crystal	symmetry	case	functional	remark	result
tetragonal Ba$_2$CaTi$_3$O$_9$ (001) surface	P4/mmm	-	band alignment (HSE06, as a correction to r²SCAN+rVV10)	from the mean of two faces 3.3 eV apart; about 1.8 eV less on a face of like energy; the crystal distorts in a learned potential	margin for making hydrogen at pH 7 by HSE06 2.10 eV
Y3Te4	Pbam	(110) surface	DFT-r2SCAN	-	adsorption energy of whole CH4 in r2SCAN -0.24 eV
orthorhombic La$_2$Ga$_4$O$_9$	Pbam	-	DFT-r2SCAN	-	net moment 0.00 μB per atom
Ag16Cu8NiO4(PO4)7	P1	-	DFT-r2SCAN	-	density 6.14 g/cm³; energy above competing phases 99 meV/atom; cohesive energy 4.21 eV/atom
cubic Laves phase CaIr$_2$	-	-	DFT-r2SCAN	-	largest atomic moment 0.24 μB; magnetisation 0.10 T; size of the spin polarisation at Fermi level 2 %; lead of parallel spins over the best other order 5 meV per magnetic atom
HgCdTeSe	R3m	(11-20) surface	DFT-r2SCAN	on (11−20), next to Hg and Se	barrier to splitting gaseous H2 in r2SCAN 1.062 eV; energy of H2's fragments side by side in r2SCAN 0.57 eV; transition-state energy for splitting H2 in r2SCAN 1.06 eV
trigonal LiGdTe$_2$ (01-11) surface	P3m1	-	DFT-r2SCAN	may be polar	surface energy 0.42 J/m²
tetragonal ZnZr$_8$N$_4$	I4/m	-	r²SCAN+rVV10	-	bulk modulus 149 GPa
Cd3Al2Ge3O12	Ia-3d	-	r²SCAN+rVV10	-	bulk modulus 167 GPa
ScCuGe	P-62m	-	r²SCAN+rVV10	-	surface energy of the lowest termination of the easiest face 1.71 J/m²
rhombohedral tin sesquioxide	R-3	-	DFT-r2SCAN	-	volume 17.7 Å³ per atom
tetragonal ordered Mg$_{0.25}$Hg$_{0.5}$Cd$_{0.25}$Se	I-42m	Co$_\text{i}$ defect	r²SCAN+rVV10, against HSE06's band edges	-	defect's deepest level, from the nearer band edge 0.01 eV